DFT results

compound  system  method  remark  result
Be/F co-substituted anatase TiO2 with 1 Be on the Ti sublattice and 2 F on the O sublattice per 8 f.u.  lowest arrangement found, stress-free, space group P1, the ideal anatase cell's axes a ≤ b  PBEsol on r²SCAN+rVV10 geometries  not checked against measurements  average Born effective charge of O along the a axis -3.07 e; average Born effective charge of O along the b axis -2.70 e; average c-axis Born charge of oxygen -2.66 e; average Born effective charge of F along the a axis -1.47 e; average Born effective charge of F along the b axis -2.23 e; average c-axis Born charge of fluorine -1.35 e
perovskite phase of SrTiO3  (110) film clamped to the lattice of SrRuO3, space group Cc, pseudocubic axes a ≤ b  PBEsol on r²SCAN+rVV10 geometries  not checked against measurements; its symmetry isn't settled  average Born effective charge of O along the a axis -3.22 e; average Born effective charge of O along the b axis -3.22 e; average c-axis Born charge of oxygen -3.17 e
TiO2/HfO2 superlattice (rutile phase, (100) stacking)  5 and 1 cation planes in turn, stress-free, space group P2, the ideal rutile cell's axes  PBEsol on r²SCAN+rVV10 geometries  not checked against measurements; the rutile cell can't hold a distortion that may lower it  average Born effective charge of O along the a axis -3.07 e; average Born effective charge of O along the b axis -3.09 e; average c-axis Born charge of oxygen -3.63 e
8-formula-unit anatase TiO2 supercell with 1 Si substituted for Ti  (001) film at +2% biaxial strain, space group P-42m, the ideal anatase cell's axes a ≤ b  PBEsol on r²SCAN+rVV10 geometries  not checked against measurements  average Born effective charge of O along the a axis -3.03 e; average Born effective charge of O along the b axis -3.03 e; average c-axis Born charge of oxygen -2.77 e
rutile TiO2 with 1 Mg for Ti and 1 O vacancy in 8 formula units  lowest arrangement found, (110) film at +2% biaxial strain, space group P1, the ideal rutile cell's axes a ≤ b  PBEsol on r²SCAN+rVV10 geometries  not checked against measurements; for one orientation of the dopants  average Born effective charge of O along the a axis -2.59 e; average Born effective charge of O along the b axis -2.70 e; average c-axis Born charge of oxygen -3.07 e
Ruddlesden-Popper Ba2HfO4  stress-free, space group I4/mmm, the ideal Ruddlesden-Popper cell's axes a ≤ b  PBEsol on r²SCAN+rVV10 geometries  not checked against measurements  average Born effective charge of O along the a axis -2.71 e; average Born effective charge of O along the b axis -2.71 e; average c-axis Born charge of oxygen -2.75 e
rutile-phase TiO2 containing 4 In and 4 Ta in place of Ti atoms per 8 formula units  lowest arrangement found, stress-free, space group P-421m, the ideal rutile cell's axes a ≤ b  PBEsol on r²SCAN+rVV10 geometries  not checked against measurements  average Born effective charge of O along the a axis -2.66 e; average Born effective charge of O along the b axis -2.66 e; average c-axis Born charge of oxygen -2.88 e
layered perovskite Sr3Ti2O7 (Ruddlesden-Popper) with 1 Al and 1 Nb in place of Ti for every 2 formula units  lowest arrangement found, stress-free, space group Amm2, the ideal Ruddlesden-Popper cell's axes a ≤ b  PBEsol on r²SCAN+rVV10 geometries  not checked against measurements  average Born effective charge of O along the a axis -2.79 e; average Born effective charge of O along the b axis -2.79 e; average c-axis Born charge of oxygen -2.63 e
perovskite phase of CaHfO3  (001) film at -1% biaxial strain, space group P21/m, pseudocubic axes a ≤ b  PBEsol on r²SCAN+rVV10 geometries  not checked against measurements  average Born effective charge of O along the a axis -2.70 e; average Born effective charge of O along the b axis -2.64 e; average c-axis Born charge of oxygen -2.69 e
anatase cell of 8 TiO2 units in which gadolinium replaces 2 of the titanium atoms and 1 oxygen atom is missing  lowest arrangement found, stress-free, space group P1, the ideal anatase cell's axes a ≤ b  PBEsol on r²SCAN+rVV10 geometries  not checked against measurements; the anatase cell is probably only metastable; the anatase cell is partly reconstructed  average Born effective charge of O along the a axis -2.61 e; average Born effective charge of O along the b axis -2.56 e; average c-axis Born charge of oxygen -2.75 e
anatase TiO2/HfO2 (100) superlattice  1 and 1 cation planes in turn, stress-free, space group P21/m, the ideal anatase cell's axes  PBEsol on r²SCAN+rVV10 geometries  not checked against measurements  average Born effective charge of O along the a axis -2.74 e; average Born effective charge of O along the b axis -2.83 e; average c-axis Born charge of oxygen -2.59 e
rutile (TiO2)_16 cell with Be occupying 1 of the Ti sites and 1 of the interstitial sites  lowest arrangement found, stress-free, space group C2/m, the ideal rutile cell's axes a ≤ b  PBEsol on r²SCAN+rVV10 geometries  not checked against measurements; the rutile cell is partly reconstructed; the rutile cell can't hold a distortion that may lower it  average Born effective charge of O along the a axis -2.87 e; average Born effective charge of O along the b axis -3.02 e; average c-axis Born charge of oxygen -3.48 e